First-principles data

Compound; Symmetry; Method; Remark; Magnetic moment [μB/atom]
Rh3Pd3In2Si; P-62m, #189; r2SCAN meta-GGA; -; 0.0
NdRu2B2; Fddd, #70; DFT (PBE); 4f moments left out; 0.0
PbF2 (lead difluoride); P42/mnm, #136; DFT (PBE); -; 0.0
NaCa2LaS4; Cmmm, #65; r2SCAN+rVV10; -; 0.0
CsTl4F5; I4/m, #87; DFT (PBE); -; 0.0
Ba2BiCuO6; Fm-3m, #225; r2SCAN meta-GGA; -; 0.0
CaLuO2(NO2); Cmm2, #35; HSE06 hybrid DFT; -; 0.0
EuHg2Bi; Fm-3m, #225; r2SCAN+rVV10; -; 1.8